{"formula": "monoclinic HfO2", "sg": "P21/c", "case": "Ba on Hf's site next to Ca on Hf's site", "xc": "r²SCAN", "remark": "the host may rearrange around Ba_Hf–Ca_Hf(0); the host may rearrange around Ba_Hf–Ca_Hf(-2)", "transition level (0/−2) above Ev [eV]": 0.74}